| compound | system | method | remark | result |
|---|---|---|---|---|
| β-Si3N4(0001) with 6.0 OH and 6.0 NH per nm² | etch step (*N)2(*NH)Si(OH) + HF(g) → (*N)2SiF(OH)···*NH2 (HF adding across the Si-N back bond (to *NH), with a neighbouring group of the surface as the proton's relay), 1.50 nm² cell | HSE06-D3(BJ)//r²SCAN+rVV10 | one edge is a state of the slab's back; the surface is metastable, as it has a lower form | calculated band gap of the thin slab before the reaction step, including surface states 5.02 eV; highest occupied level of the slab relative to the vacuum level before reaction -7.26 eV; slab LUMO energy vs. vacuum before the reaction step -2.24 eV; calculated E<sub>gap</sub> (thin slab, incl. surface states, products adsorbed) 5.02 eV |
| Si0.5Ge0.5(100)-(2×1), with one F on each dimer atom | etch step (*Ge)(*GeF)(*Si)SiF + HF(g) → (*GeF)(*Si)SiF2 + *GeH (HF breaking the Si-Ge back bond), at the Si that starts bonded to F at 1.59, Si at 2.35, Ge at 2.39 and Ge at 2.47 Å, whose 2.39 Å bond breaks, 1.22 nm² cell | HSE06-D3(BJ)//r²SCAN+rVV10 | its k-points omit Γ, so the gap may be too wide; one random arrangement of the alloy | calculated band gap of the thin slab before the reaction step, including surface states 1.82 eV; highest occupied level of the slab relative to the vacuum level before reaction -7.36 eV; slab LUMO energy vs. vacuum before the reaction step -5.54 eV; calculated HOMO–LUMO gap of the thin slab at the transition state, including surface states 1.80 eV; calculated E<sub>gap</sub> (thin slab, incl. surface states, products adsorbed) 1.96 eV |
| H-passivated Si(001)-2×1 | neutral N atom on Si's site, 2.36 nm² cell | HSE06-D3(BJ)//r²SCAN+rVV10 | its k-points omit Γ, so the gap may be too wide | calculated gap of the thin slab with its surface states (with N in the top atomic layer, without that site's H) 1.77 eV; highest occupied level of the slab (with N in the top atomic layer, without that site's H, relative to vacuum) -5.27 eV; lowest unoccupied level of the slab (with N in the top atomic layer, without that site's H, relative to vacuum) -3.49 eV |
| amorphous SiO2 with 1.4 free OH per nm² | etch step (*O)3SiF + HF(g) → (*O)2SiF2 + *OH (HF breaking the Si-O back bond), at the Si that starts bonded to F at 1.58, O at 1.62, O at 1.64 and O at 1.66 Å, whose 1.66 Å bond breaks, 1.45 nm² cell | HSE06-D3(BJ)//r²SCAN+rVV10 | one patch of a glass that a learned potential made; one site of one small amorphous model; the surface is metastable, as it has a lower form | calculated band gap of the thin slab before the reaction step, including surface states 6.88 eV; highest occupied level of the slab relative to the vacuum level before reaction -8.99 eV; slab LUMO energy vs. vacuum before the reaction step -2.11 eV; calculated HOMO–LUMO gap of the thin slab at the transition state, including surface states 6.90 eV; calculated E<sub>gap</sub> (thin slab, incl. surface states, products adsorbed) 7.12 eV |
| hydrogen-terminated silicon (111) with one Si-H bond per top-layer atom | etch step (*Si)SiH(OH)2 + HF(g) → *SiH + SiHF(OH)2(g) (HF breaking the last Si-Si back bond), 1.15 nm² cell | HSE06-D3(BJ)//r²SCAN+rVV10 | its k-points omit Γ, so the gap may be too wide | calculated band gap of the thin slab before the reaction step, including surface states 1.85 eV; highest occupied level of the slab relative to the vacuum level before reaction -5.15 eV; slab LUMO energy vs. vacuum before the reaction step -3.29 eV; calculated HOMO–LUMO gap of the thin slab at the transition state, including surface states 1.86 eV; calculated post-step slab gap (thin slab, incl. surface states, free of gaseous products) 1.85 eV; vacuum-referenced energy of the slab's highest occupied state after reaction and desorption of any volatile product -5.29 eV |
| Ge(110), with one H on each top Ge atom | etch step (*Ge)(*GeH)GeF2 + HF(g) → (*Ge)GeF3 + *GeH2 (HF breaking the Ge-Ge chain bond; once the site has reacted with 1 HF), 1.36 nm² cell | HSE06-D3(BJ)//r²SCAN+rVV10 | its k-points omit Γ, so the gap may be too wide | calculated band gap of the thin slab before the reaction step, including surface states 2.41 eV; highest occupied level of the slab relative to the vacuum level before reaction -5.42 eV; slab LUMO energy vs. vacuum before the reaction step -3.01 eV; calculated HOMO–LUMO gap of the thin slab at the transition state, including surface states 1.77 eV; calculated E<sub>gap</sub> (thin slab, incl. surface states, products adsorbed) 2.10 eV |
| clean Si(001)-2×1, strained by −1.5% in its plane | neutral C atom on Si's site, 2.29 nm² cell | HSE06-D3(BJ)//r²SCAN+rVV10 | its k-points omit Γ, so the gap may be too wide | calculated gap of the thin slab with its surface states (with C in the fourth atomic layer (between the dimer rows)) 1.00 eV; highest occupied level of the slab (with C in the fourth atomic layer (between the dimer rows), relative to vacuum) -5.47 eV; lowest unoccupied level of the slab (with C in the fourth atomic layer (between the dimer rows), relative to vacuum) -4.48 eV; calculated gap of the thin slab with its surface states (with C in the fourth atomic layer (under a dimer row)) 0.98 eV; highest occupied level of the slab (with C in the fourth atomic layer (under a dimer row), relative to vacuum) -5.49 eV; lowest unoccupied level of the slab (with C in the fourth atomic layer (under a dimer row), relative to vacuum) -4.51 eV |